Simulation summary

gaseous PCl5, name: phosphorus pentachloride | ωB97X-D3(BJ) | zero-point energy 0.251 eV | lowest harmonic wavenumber 95 cm-1 | highest harmonic wavenumber 614 cm-1
clean W(110), reaction MoO2Cl2 → MoO2Cl* + Cl* at a full inhibitor layer of aniline (bound by aniline → C6H6N* + ½ H2; 2.0 per nm²), lateral cell area: 1.48 nm² | r²SCAN+rVV10 (remark: an unconfirmed saddle) | Bader charge of the reacting Mo atom at the transition state 1.20 e | Bader charge of the reacting Cl atom at the transition state -0.66 e
ZnO (P63mc) with I on 6.25% of the O sites (2.6×10²¹ cm⁻³), periodic array of neutral dopants, at the undoped r2SCAN lattice, no spin-orbit coupling | DFT-r2SCAN (remark: not checked against measurements) | dopant scattering potential for electrons (rms matrix element times cell volume, between states 0.60 Å⁻¹ apart and 1.05 eV from the band edge) 100 eV Å³
wurtzite Al0.75Sc0.25N with 4.17% of the anions replaced by As, cell and ions relaxed to zero stress, single Al36Sc12N46As2 SQS cell | DFT-r2SCAN (remark: the same calculation in r2SCAN+rVV10 missed its lab check) | optical permittivity perpendicular to c 5.07 | optical permittivity along c 5.33